Computed values

With HSE06 hybrid DFT, we obtain for a cobalt substitutional on lanthanum in A-lanthanum oxide (charge +2, spin 3, about Cs symmetry, nucleus: Co with 4 O at 1.79 to 1.84 Å, part of the defect and with the most spin) (remark: transition-metal guests' couplings missed their lab check; a lower, rearranged state exists; the orbital term is left out, and may be large) a principal ⁵⁹Co hyperfine value (smallest in size) of -119 MHz, a principal ⁵⁹Co hyperfine value (middle in size) of -121 MHz, a principal ⁵⁹Co hyperfine value (largest in size) of -127 MHz and a core-polarization part of the isotropic ⁵⁹Co hyperfine coupling of -134 MHz.